{"formula": "Rb6Ag2O", "sg": "P63mc", "xc": "r2SCAN", "average QTAIM atomic volume of Rb [Å³]": 37.2, "average QTAIM atomic volume of Ag [Å³]": 69.8, "average QTAIM atomic volume of O [Å³]": 20.3}
{"formula": "Ca2Ge3", "sg": "Cmcm", "xc": "r2SCAN", "average QTAIM atomic volume of Ca [Å³]": 15.1, "average QTAIM atomic volume of Ge [Å³]": 30.1}
{"formula": "Mo2WSe4S2", "sg": "P3m1", "xc": "r2SCAN+rVV10", "average QTAIM atomic volume of W [Å³]": 13.2, "average QTAIM atomic volume of Mo [Å³]": 13.6, "average QTAIM atomic volume of Se [Å³]": 24.2, "average QTAIM atomic volume of S [Å³]": 23.0}
{"formula": "ZrTi2Nb", "sg": "Pmma", "xc": "r2SCAN", "average QTAIM atomic volume of Zr [Å³]": 21.0, "average QTAIM atomic volume of Ti [Å³]": 15.2, "average QTAIM atomic volume of Nb [Å³]": 24.7}
{"formula": "HfIn3I7", "sg": "Cm", "xc": "r2SCAN+rVV10", "average QTAIM atomic volume of In [Å³]": 32.1, "average QTAIM atomic volume of Hf [Å³]": 14.2, "average QTAIM atomic volume of I [Å³]": 48.2}
{"formula": "spinel Mn3MgLi2O8", "xc": "r2SCAN+U", "average QTAIM atomic volume of Li [Å³]": 3.1, "average QTAIM atomic volume of Mg [Å³]": 4.5, "average QTAIM atomic volume of Mn [Å³]": 6.6, "average QTAIM atomic volume of O [Å³]": 13.3}
{"formula": "Be13Ce", "sg": "Fm-3c", "xc": "r2SCAN", "average QTAIM atomic volume of Ce [Å³]": 19.2, "average QTAIM atomic volume of Be [Å³]": 9.0}
{"formula": "SnIn2Co", "sg": "Cmcm", "xc": "r2SCAN", "average QTAIM atomic volume of Co [Å³]": 14.9, "average QTAIM atomic volume of In [Å³]": 24.6, "average QTAIM atomic volume of Sn [Å³]": 23.6}
{"formula": "MgNiIn2", "sg": "Cmcm", "xc": "r2SCAN", "average QTAIM atomic volume of Mg [Å³]": 7.3, "average QTAIM atomic volume of Ni [Å³]": 20.3, "average QTAIM atomic volume of In [Å³]": 24.5}
{"formula": "Sc8GeP3Te4", "sg": "R-3m", "xc": "r2SCAN", "average QTAIM atomic volume of Sc [Å³]": 11.6, "average QTAIM atomic volume of Ge [Å³]": 30.9, "average QTAIM atomic volume of P [Å³]": 29.3, "average QTAIM atomic volume of Te [Å³]": 36.2}
{"formula": "La5CoSi2", "sg": "Pbam", "xc": "r2SCAN", "average QTAIM atomic volume of La [Å³]": 25.9, "average QTAIM atomic volume of Co [Å³]": 26.4, "average QTAIM atomic volume of Si [Å³]": 34.5}
{"formula": "YMg2Rh", "sg": "Cmcm", "xc": "r2SCAN", "average QTAIM atomic volume of Y [Å³]": 18.8, "average QTAIM atomic volume of Mg [Å³]": 11.1, "average QTAIM atomic volume of Rh [Å³]": 44.5}